[r2SCAN+rVV10 with HSE06 band edges] tungstenite (WS2) in P63/mmc, Sn(S): zero-phonon line for electron capture in charge state 0 = 0.93 eV, dFC (electron capture, initial charge state 0) = 0.16 eV, avg. phonon energy (e⁻ capture at q = 0) = 21 meV, lower limit on the Huang–Rhys factor for electron capture by a center of charge 0 = 7.4, classical nonradiative multiphonon (NMP) barrier for electron capture in charge state 0 = 0.95 eV, PL peak position for radiative electron capture by the 0 charge state = 0.77 eV